Within DFT (r2SCAN), NaGaS2 (space group I-42d) is found to have a ρ of 2.86 g cm⁻³, a signed distance to the hull of all other phases (positive above) of -32 meV atom⁻¹ and a cohesion energy of 3.59 eV/atom.
Within DFT (r2SCAN), Pd3H4 (space group Pm-3m) is found to have a ρ of 8.72 g cm⁻³, a signed distance to the hull of all other phases (positive above) of 65 meV atom⁻¹ and a total density of states (TDOS) at EF of 0.12 per eV per atom.
Within r2SCAN+rVV10, Rb3V5O14 (space group P31m) is found to have a ρ of 3.65 g cm⁻³, a signed distance to the hull of all other phases (positive above) of -10 meV atom⁻¹ and a cohesion energy of 5.63 eV/atom.
Within DFT-PBE, Zr2CuAl (space group Fm-3m) is found to have a ρ of 6.11 g cm⁻³, a signed distance to the hull of all other phases (positive above) of 83 meV atom⁻¹, a cohesion energy of 5.10 eV/atom and a total density of states (TDOS) at EF of 0.27 per eV per atom.
BaCu2O2 (space group I41/amd) was studied in r2SCAN+rVV10, where its ρ equals 6.08 g cm⁻³ and its cohesion energy equals 4.76 eV/atom.
Within DFT (r2SCAN), LiTlO2 (space group R-3m) is found to have a ρ of 8.49 g cm⁻³ and a cohesion energy of 3.57 eV/atom.
NaTlO (space group Cm) was studied in r2SCAN+rVV10, where its ρ equals 7.13 g cm⁻³, its signed distance to the hull of all other phases (positive above) equals 7 meV atom⁻¹ and its cohesion energy equals 3.20 eV/atom.
Zr2Be2P3 (space group R-3m) was studied in DFT (r2SCAN), where its ρ equals 4.46 g cm⁻³, its signed distance to the hull of all other phases (positive above) equals 87 meV atom⁻¹, its cohesion energy equals 5.09 eV/atom and its total density of states (TDOS) at EF equals 0.29 per eV per atom.
Within DFT (r2SCAN), NdYSbTe3 (space group Pmm2) is found to have a ρ of 6.88 g cm⁻³, a signed distance to the hull of all other phases (positive above) of 57 meV atom⁻¹ and a total density of states (TDOS) at EF of 0.13 per eV per atom.
Within r2SCAN+rVV10, K4Hf3Se14 (space group C2/c) is found to have a ρ of 4.80 g cm⁻³ and a cohesion energy of 4.06 eV/atom.
Within r2SCAN+rVV10, Mg5GeSb2 (space group R-3m) is found to have a ρ of 3.76 g cm⁻³, a signed distance to the hull of all other phases (positive above) of 4 meV atom⁻¹ and a cohesion energy of 2.78 eV/atom.
Ca3PbN (space group Pm-3m) was studied in DFT (r2SCAN), where its ρ equals 4.81 g cm⁻³, its signed distance to the hull of all other phases (positive above) equals -8 meV atom⁻¹, its cohesion energy equals 3.70 eV/atom and its total density of states (TDOS) at EF equals 0.55 per eV per atom.